DFT results

compound & symmetry & case & method & result \\
\hline
C$_{6}$H$_{2}$Cl$_{2}$O$_{4}$ & P2$_{1}$/c, no. 14 & - & PET-OMat-S+D3(BJ) (machine-learned potential) & lowest ω$_{opt}$(Γ) (< 0 if imaginary) 60.88 cm^-1 \\
Zn6NAsBi2 & Fm-3m & - & MACE-MPA-0 (machine-learned potential) & lowest ω$_{opt}$(Γ) (< 0 if imaginary) -73.89 cm^-1 \\
C$_{34}$H$_{20}$F$_{4}$O$_{2}$ & P-1, no. 2 & at a pressure of 4.5 GPa & HSE06+D3(BJ) & lowest ω$_{opt}$(Γ) (< 0 if imaginary) 71.07 cm^-1 \\
Ti$_{7}$Te & Fm-3m, no. 225 & - & MACE-MPA-0 (machine-learned potential) & lowest ω$_{opt}$(Γ) (< 0 if imaginary) -44.52 cm^-1 \\
Pd$_{2}$Ni$_{2}$GeTa & P4mm, no. 99 & - & PET-OMat-S (machine-learned potential) & lowest ω$_{opt}$(Γ) (< 0 if imaginary) 75.39 cm^-1 \\
C20H10N2 & P-1 & at 3 GPa & PET-OMAD-S+D3(BJ) (machine-learned potential) & lowest ω$_{opt}$(Γ) (< 0 if imaginary) 57.75 cm^-1 \\
Sn$_{2}$CdS$_{3}$ & I4/mmm, no. 139 & - & MACE-MPA-0 (machine-learned potential) & lowest ω$_{opt}$(Γ) (< 0 if imaginary) -54.61 cm^-1 \\
AuLi4 & I4/m & - & SevenNet-l3i5 (machine-learned potential) & lowest ω$_{opt}$(Γ) (< 0 if imaginary) 156.6 cm^-1 \\
Zn$_{5}$Cd$_{3}$S$_{4}$Se$_{4}$ & P3m1, no. 156 & - & Stillinger-Weber (force field) & lowest ω$_{opt}$(Γ) (< 0 if imaginary) 30.62 cm^-1 \\
Sc2BiSbO8 & Cmmm & - & SevenNet-0 (machine-learned potential) & lowest ω$_{opt}$(Γ) (< 0 if imaginary) 99.33 cm^-1 \\
UZn2Ge2 & I4/mmm & - & SevenNet-0 (machine-learned potential) & lowest ω$_{opt}$(Γ) (< 0 if imaginary) 36.88 cm^-1 \\
Cs2AgRhF6 & Fm-3m & - & PBEsol & lowest ω$_{opt}$(Γ) (< 0 if imaginary) 67.45 cm^-1; optical absorption threshold at 10 per micron 2.543 eV; reflectance at 589 nm 14.34 %; real refractive index (589 nm) 2.219; extinction coefficient k at 589 nm 0.011; real refractive index (193 nm) 1.830 \\
Rh$_{3}$Ti$_{2}$ & Immm, no. 71 & - & PET-MAD-S 1.6 (machine-learned potential) & lowest ω$_{opt}$(Γ) (< 0 if imaginary) 84.49 cm^-1 \\
ZnSnN2 & R3m & - & PBEsol & lowest ω$_{opt}$(Γ) (< 0 if imaginary) 91.32 cm^-1 \\
Ni$_{5}$PdB$_{2}$ & Immm, no. 71 & - & MACE-MPA-0 (machine-learned potential) & lowest ω$_{opt}$(Γ) (< 0 if imaginary) 115.5 cm^-1 \\
Ge$_{6}$SSe$_{3}$Te$_{2}$ & P3m1, no. 156 & - & PET-MAD-S 1.6 (machine-learned potential) & lowest ω$_{opt}$(Γ) (< 0 if imaginary) 30.81 cm^-1 \\
NaAg2AlF6 & Fm-3m & - & PET-MAD-S 1.6 (machine-learned potential) & lowest ω$_{opt}$(Γ) (< 0 if imaginary) -132.8 cm^-1 \\
WMo2Co & R-3m & - & PET-OMat-S (machine-learned potential) & lowest ω$_{opt}$(Γ) (< 0 if imaginary) -29.84 cm^-1 \\
FeRuLa$_{2}$Si$_{4}$ & Amm2, no. 38 & - & PET-OMat-S (machine-learned potential) & lowest ω$_{opt}$(Γ) (< 0 if imaginary) 99.16 cm^-1 \\
HgCd6S7 & R3m & - & PET-OMat-S (machine-learned potential) & lowest ω$_{opt}$(Γ) (< 0 if imaginary) 20.73 cm^-1 \\
C6F8O4 & P-1 & at 4.5 GPa & rVV10 & lowest ω$_{opt}$(Γ) (< 0 if imaginary) 77.29 cm^-1 \\
InPd$_{2}$Hf & P4/mmm, no. 123 & ε_[100] = -0.75%, uniaxial & PET-OMat-S (machine-learned potential) & lowest ω$_{opt}$(Γ) (< 0 if imaginary) 79.27 cm^-1 \\
MgCdHg2Se4 & P4mm & - & PET-MAD-S 1.6 (machine-learned potential) & lowest ω$_{opt}$(Γ) (< 0 if imaginary) 34.40 cm^-1 \\
Al$_{4}$Pt$_{3}$Ru & P4/mmm, no. 123 & - & HSE12s & lowest ω$_{opt}$(Γ) (< 0 if imaginary) -35.53 cm^-1 \\
CsRb3Cu2Sn2 & Pm & - & PET-OMAD-S (machine-learned potential) & lowest ω$_{opt}$(Γ) (< 0 if imaginary) 27.89 cm^-1 \\
CdBr$_{2}$ & - & free-standing 2D crystal, uniaxially strained in-plane by +1%, normal to a shortest lattice vector & PBEsol & lowest ω$_{opt}$(Γ) (< 0 if imaginary) 74.85 cm^-1 \\
Al$_{6}$Pt$_{5}$ & Immm, no. 71 & - & MACE-MPA-0 (machine-learned potential) & lowest ω$_{opt}$(Γ) (< 0 if imaginary) 25.70 cm^-1 \\
Hg$_{2}$SiSe$_{4}$ & I-42m, no. 121 & - & MACE-MPA-0 (machine-learned potential) & lowest ω$_{opt}$(Γ) (< 0 if imaginary) 17.56 cm^-1 \\
InGaCuPt & F-43m, no. 216 & - & PBEsol & lowest ω$_{opt}$(Γ) (< 0 if imaginary) 78.12 cm^-1 \\
FeCo2In & P4/mmm & - & MACE-MPA-0 (machine-learned potential) & lowest ω$_{opt}$(Γ) (< 0 if imaginary) 91.24 cm^-1 \\
AgCo$_{3}$Ti$_{8}$ & P4/mmm, no. 123 & - & EAM (force field) & lowest ω$_{opt}$(Γ) (< 0 if imaginary) 53.30 cm^-1 \\
UO3 & P212121 & - & r2SCAN & lowest ω$_{opt}$(Γ) (< 0 if imaginary) 64.96 cm^-1; mean clamped-ion dielectric constant 5.795; isotropically averaged refractive index n(λ → ∞) 2.407 \\